Calculated properties

Q: What does PBEsol give for SiO2: α-quartz with 1 O, 1 P and 3 H added, and 1 Si removed, in charge state +1, structure 6d3f1f?
A: The energy from the start is -1.34 eV.

Task: estimate the PBEsol result for Si: silicon with 3 O and 1 Si added, structure a5b53e.
Answer: energy from the start -0.54 eV